DFT results

Within r2SCAN, a fluorine–oxygen defect pair (F_O–O_i) in hexagonal lanthanum(III) oxide in P-3m1 (remark: the host may rearrange around F_O–O_i(+1); F_O–O_i(-1) has rearranged away from the named sites) is found to have a (+1/-1) CTL above the VBM of 0.78 eV.